Calculated properties

Q: What does DFT-LDA give for a nanosheet of rhombohedral BiGaGeTe$_{4}$ (#160) (1-layer-thick film) (remark: doubtful)?
A: The workfunction is 4.92 eV.

Q: What does HSE06 hybrid DFT give for neutral V$_\text{O}$ (next to 1 Al, 1 Ga and 2 Mg) in monoclinic AlGa$_{3}$Mg$_{2}$O$_{8}$ (#12) (28-atom supercell, elemental reference states) (remark: doubtful: it includes the strain energy of another functional's geometry)?
A: The E$_{f}$ is 5.35 eV.

Q: What does EAM (force field) give for cubic AlCoCuTa (#216)?
A: The stiffness matrix element C11 is 112.1 GPa, the stiffness matrix element C12 is 119.1 GPa and the stiffness matrix element C44 is 58.84 GPa.

Task: estimate the SevenNet-l3i5 (machine-learned potential) result for Lu2Si2O7 (P21/c) (remark: without LO-TO splitting).
Answer: highest optical phonon frequency at Γ 1108 cm-1

Task: estimate the rev-vdW-DF2 result for a sheet of Hf3S3Se2Te (Cm) (1 layer) (remark: doubtful).
Answer: electron affinity 5.10 eV

Q: What does TASK give for Zn$_\text{Pd}$ in cubic Pd$_{12}$V (#204) (1 out of 24)?
A: The near-Fermi-level density of states (DOS, window half-width ≈ 0.4 eV) is 1.018 states/eV per atom.

Task: estimate the HISS result for rhombohedral C$_{4}$NbTa$_{2}$V (#166).
Answer: near-Fermi-level density of states (DOS, window half-width ≈ 0.4 eV) 0.284 states/eV per atom

Q: What does DFT (PBEsol) give for B20 nickel monosilicide (#198)?
A: The near-Fermi-level density of states (DOS, window half-width ≈ 0.4 eV) is 0.354 states/eV per atom.